DFT results

| Crystal | Space group | Case | Functional | Remark | Gallium-69 contact hyperfine constant [MHz] | Axial hyperfine coupling constant b of ⁶⁹Ga (with A∥ = a + 2b) [MHz] |
|---|---|---|---|---|---|---|
| zinc blende gallium monophosphide | F$\bar{4}$3m | N$_{P}$–S$_{P}$ center, charge 0, spin 1/2, about Cs symmetry, nucleus: Ga with 1 N at 2.03 Å and 3 P at 2.37 to 2.40 Å, 3.33 Å from the atom with the most spin | DD-PBE0 on HSE06 geometries | this charge is never the stable one; the isotropic part lacks core polarization | 340 | 7.65 |
| zinc blende gallium monoarsenide | F$\bar{4}$3m | Cr$_{Ga}$, charge 0, spin 3/2, about C3v symmetry, nucleus: Ga with 4 As at 2.45 to 2.47 Å, 3.99 Å from the atom with the most spin, mean of 6 alike | r2SCAN on HSE06 geometries | the isotropic part lacks core polarization; in a test radical the isotropic part was over 25% off the all-electron value | 25.4 | 0.21 |
| α-gallium mononitride | - | Pt$_{i}$, charge +3, spin 1/2, about C1 symmetry, nucleus: Ga with 4 N at 1.89 to 1.99 Å and 1 Ga at 2.73 Å, 3.94 Å from the atom with the most spin | DD-PBE0 on HSE06 geometries | this charge is never the stable one; the isotropic part lacks core polarization | 12.4 | 7.48 |
| β-gallium sesquioxide | - | Zn$_{Ga}$–Zn$_{Ga}$ center, charge -1, spin 1/2, on the Ga site with 4 O at a mean 1.84 Å and the Ga site with 4 O at a mean 1.84 Å, about Cs symmetry, nucleus: Ga with 4 O at 1.83 to 1.87 Å, 3.55 Å from the atom with the most spin, mean of 2 alike | HSE06 | the isotropic part lacks core polarization | -3.28 | 0.45 |
| HfZrO4 | Pc | F on O's site next to Ga on Hf's site, polar orthorhombic phase, Hf and Zr in alternate (001) planes, charge +1, spin 1/2, on the O site with 2 Hf and 1 Zr at a mean 2.11 Å, about C1 symmetry, nucleus: Ga with 5 O at 1.89 to 2.05 Å, part of the defect, 2.02 Å from the atom with the most spin | r2SCAN on HSE06 geometries | a lower, rearranged state exists; the isotropic part lacks core polarization; in a test radical the isotropic part was over 25% off the all-electron value | -75.3 | -1.25 |
| monoclinic ZrO2 | P21/c | Cl on O's site next to Ga on Zr's site, charge +1, spin 1/2, on the O site with 3 Zr at a mean 2.09 Å, about C1 symmetry, nucleus: Ga with 4 O at 1.89 to 2.07 Å and 1 Cl at 2.34 Å, part of the defect, 2.57 Å from the atom with the most spin | r2SCAN on HSE06 geometries | this charge is never the stable one; the isotropic part lacks core polarization; in a test radical the isotropic part was over 25% off the all-electron value | -27.3 | 0.63 |
| α-aluminum(III) oxide | - | Ga$_{Al}$–Y$_{Al}$ center, charge -1, spin 1/2, about C1 symmetry, nucleus: Ga with 4 O at 1.88 to 2.23 Å, part of the defect and with the most spin | PBEsol on HSE06 geometries | this charge is never the stable one; the isotropic part lacks core polarization | 6547 | 28.2 |
| MgO | Fm-3m | Ga on Mg's site next to interstitial H, charge -1, spin 1/2, about C3v symmetry, nucleus: Ga with 1 H at 1.61 Å, part of the defect and with the most spin | r2SCAN on HSE06 geometries | this charge is never the stable one; the isotropic part lacks core polarization; in a test radical the isotropic part was over 25% off the all-electron value | 7340 | 18.9 |